Ta₂NbGa [P4/mmm]
functional: r2SCAN meta-GGA
number of 4p electrons per gallium atom in filled states: 2.4
centroid of the occupied Ga 4p PDOS (E_F = 0): -3.02 eV

NdNi9Si2 [I41/amd]
functional: r2SCAN meta-GGA
number of 5d electrons per neodymium atom in filled states: 2.4
centroid of the occupied Nd 5d PDOS (E_F = 0): -2.84 eV
number of 3d electrons per nickel atom in filled states: 8.9
centroid of the occupied Ni 3d PDOS (E_F = 0): -1.98 eV
number of 3p electrons per silicon atom in filled states: 3.1
centroid of the occupied Si 3p PDOS (E_F = 0): -4.77 eV

La₂Ni₃RhGe₄ [P4̄m2]
functional: r2SCAN meta-GGA
number of 5d electrons per lanthanum atom in filled states: 2.3
centroid of the occupied La 5d PDOS (E_F = 0): -2.86 eV
number of 4f electrons per lanthanum atom in filled states: 0.2
centroid of the occupied La 4f PDOS (E_F = 0): -1.94 eV
number of 3d electrons per nickel atom in filled states: 8.8
centroid of the occupied Ni 3d PDOS (E_F = 0): -2.10 eV

PbPa2O6 [P-3m1]
functional: r2SCAN meta-GGA
number of 6s electrons per lead atom in filled states: 1.9
lead 6s band centre (filled states only, valence band top at zero): -5.09 eV
number of 6p electrons per lead atom in filled states: 0.8
lead 6p band centre (filled states only, valence band top at zero): -3.32 eV
number of 6d electrons per protactinium atom in filled states: 1.5
protactinium 6d band centre (filled states only, valence band top at zero): -3.93 eV

In2S3 [Cmc21]
functional: r2SCAN+rVV10
number of 5s electrons per indium atom in filled states: 0.9
indium 5s band centre (filled states only, valence band top at zero): -5.75 eV
number of 5p electrons per indium atom in filled states: 1.5
number of 3p electrons per sulfur atom in filled states: 4.6
sulfur 3p band centre (filled states only, valence band top at zero): -1.98 eV

Sc₆Ni₂Ru [Immm]
functional: r2SCAN meta-GGA
number of 3d electrons per scandium atom in filled states: 1.9
centroid of the occupied Sc 3d PDOS (E_F = 0): -1.52 eV
number of 3d electrons per nickel atom in filled states: 8.9
centroid of the occupied Ni 3d PDOS (E_F = 0): -2.28 eV
number of 4d electrons per ruthenium atom in filled states: 7.6
centroid of the occupied Ru 4d PDOS (E_F = 0): -1.97 eV

Rb₂ReH₉ [P6̄2m]
functional: r2SCAN meta-GGA
number of 4p electrons per rubidium atom in filled states: 6.0
rubidium 4p band centre (filled states only, valence band top at zero): -8.74 eV
number of 5d electrons per rhenium atom in filled states: 6.1
rhenium 5d band centre (filled states only, valence band top at zero): -1.16 eV
number of 1s electrons per hydrogen atom in filled states: 1.2
hydrogen 1s band centre (filled states only, valence band top at zero): -1.16 eV

CoFe₂PaO₆ [Pc]
functional: r2SCAN+U
number of 5f electrons per protactinium atom in filled states: 1.5
protactinium 5f band centre (filled states only, valence band top at zero): -3.35 eV
number of 2p electrons per oxygen atom in filled states: 4.9
oxygen 2p band centre (filled states only, valence band top at zero): -3.94 eV